Simulation summary

[r2SCAN] Nb₄AlC₃ MAX phase: surface energy of the lowest termination of the easiest face = 2.11 J/m², work function of the lowest termination of the easiest face = 3.89 eV
[r2SCAN] hexagonal Fe₃InSn₂ [P6/mmm, hexagonal]: surface energy of the lowest termination of the easiest face = 0.44 J/m², work function of the lowest termination of the easiest face = 4.56 eV
[r2SCAN] monoclinic Sc₂Hf₃N₄ [C2/m, monoclinic]: surface energy of the lowest termination of the easiest face = 1.57 J/m², work function of the lowest termination of the easiest face = 2.62 eV
[r2SCAN] MnGaAl2 [I4/mmm]: surface energy of the lowest termination of the easiest face = 0.87 J/m², work function of the lowest termination of the easiest face = 4.26 eV
[r2SCAN] hexagonal Hf₂Sn [P6₃/mmc, hexagonal]: surface energy of the lowest termination of the easiest face = 1.37 J/m², work function of the lowest termination of the easiest face = 4.15 eV
[PBEsol] orthorhombic HfZrGe₄ [Amm2, orthorhombic]: surface energy of the lowest termination of the easiest face = 1.33 J/m²
[r2SCAN] Mo₂GaC MAX phase [P6₃/mmc, hexagonal]: surface energy of the lowest termination of the easiest face = 1.63 J/m², work function of the lowest termination of the easiest face = 4.29 eV
[r2SCAN] Zr₂InC MAX phase [P6₃/mmc, hexagonal]: surface energy of the lowest termination of the easiest face = 1.25 J/m², work function of the lowest termination of the easiest face = 4.25 eV
[r2SCAN] cubic Zr₃NbO [Pm3̄m, cubic]: surface energy of the lowest termination of the easiest face = 1.40 J/m², work function of the lowest termination of the easiest face = 3.13 eV
[r2SCAN] hexagonal ZrRuSi [P6̄2m, hexagonal]: surface energy of the lowest termination of the easiest face = 2.11 J/m², work function of the lowest termination of the easiest face = 4.05 eV
[r2SCAN] orthorhombic TaCuAl [Amm2, orthorhombic]: surface energy of the lowest termination of the easiest face = 1.72 J/m², work function of the lowest termination of the easiest face = 4.15 eV
[r2SCAN] orthorhombic Gd₂Co₂Hg [Cmmm, orthorhombic]: surface energy of the lowest termination of the easiest face = 0.80 J/m², work function of the lowest termination of the easiest face = 2.88 eV
[r2SCAN] orthorhombic CeNi₂Al₅ [Immm, orthorhombic]: surface energy of the lowest termination of the easiest face = 1.28 J/m², work function of the lowest termination of the easiest face = 4.30 eV
[r2SCAN+rVV10] orthorhombic YMnIr [Pnma, orthorhombic]: surface energy of the lowest termination of the easiest face = 1.50 J/m²
[r2SCAN] cubic PdAsTe [P2₁3, cubic]: surface energy of the lowest termination of the easiest face = 0.42 J/m²
[r2SCAN] orthorhombic CaRhBi [Pnma, orthorhombic]: surface energy of the lowest termination of the easiest face = 0.61 J/m²
[r2SCAN] orthorhombic YWC₂ [Pnma, orthorhombic]: surface energy of the lowest termination of the easiest face = 1.34 J/m², work function of the lowest termination of the easiest face = 3.11 eV
[r2SCAN+rVV10] tetragonal TiTe₄ [P4/mcc, tetragonal]: surface energy of the lowest termination of the easiest face = 0.30 J/m²
[r2SCAN] CaHfIr2 [P4/mmm]: surface energy of the lowest termination of the easiest face = 0.56 J/m², work function of the lowest termination of the easiest face = 3.38 eV
[r2SCAN+rVV10] hexagonal scandium monotelluride (ScTe) [P6₃/mmc, hexagonal]: surface energy of the lowest termination of the easiest face = 0.61 J/m², work function of the lowest termination of the easiest face = 4.24 eV
[r2SCAN] monoclinic Ta₂NbC₂ [C2/c, monoclinic]: surface energy of the lowest termination of the easiest face = 2.28 J/m², work function of the lowest termination of the easiest face = 4.05 eV
[r2SCAN] tetragonal HfMoN [P4/nmm, tetragonal]: surface energy of the lowest termination of the easiest face = 1.53 J/m²
[r2SCAN] orthorhombic TiPtSi [Pnma, orthorhombic]: surface energy of the lowest termination of the easiest face = 1.89 J/m², work function of the lowest termination of the easiest face = 4.63 eV
[r2SCAN] tetragonal Hf₂ZrGe₂ [P4/mbm, tetragonal]: surface energy of the lowest termination of the easiest face = 1.72 J/m²